## cubic Mg₃NiN in Pm3̄m
r2SCAN meta-GGA results
magnetic moment per atom: 0.0 μB/atom

## MnSiO₃ clinopyroxene
r²SCAN+U results
magnetic moment per atom: 0.0 μB/atom

## trigonal SrGaSiH in P3m1
r2SCAN meta-GGA results
magnetic moment per atom: 0.0 μB/atom

## 6H-perovskite Ba₃FeRu₂O₉
r2SCAN meta-GGA results
magnetic moment per atom: 0.0 μB/atom

## triclinic CuPd₂Cl₆ in P1̄
r²SCAN+rVV10 results
magnetic moment per atom: 0.0 μB/atom

## orthorhombic Bi₂O₃ in Iba2
r²SCAN+rVV10 results
magnetic moment per atom: 0.0 μB/atom

## rhombohedral MgVO₂ in R3̄m
GGA-PBE results
magnetic moment per atom: 0.0 μB/atom

## orthorhombic FeSb in Cmcm
r2SCAN meta-GGA results
magnetic moment per atom: 0.0 μB/atom

## BeB2O4 in I-42d
HSE06 hybrid DFT results
magnetic moment per atom: 0.0 μB/atom

## Mn2CrHf2N5 in R3m
r²SCAN+rVV10 results
magnetic moment per atom: 0.0 μB/atom

## tetragonal SrCaAuIn₇ in P4mm
r2SCAN meta-GGA results
magnetic moment per atom: 0.0 μB/atom

## tetragonal YPt₃B in I4mm
r2SCAN meta-GGA results
magnetic moment per atom: 0.0 μB/atom